- Co$_{2}$ZrAl [No. 225], element: H: DFT (r2SCAN) average binding energy per H atom in the voids 0.00 eV, ΔV/V$_{0}$ on H insertion 4.6 %, hydrogen atoms accommodated per host formula unit 1